First-principles data

Calculations on Sr3Au4Al2 [C2/m] with DFT-r2SCAN yield an elastic tensor component C46 of -6.2 GPa.